Q: What does r²SCAN+rVV10 give for Rh(O$_2$)F$_4$ (P$\bar{1}$)?
A: The incompressibility is 22 GPa.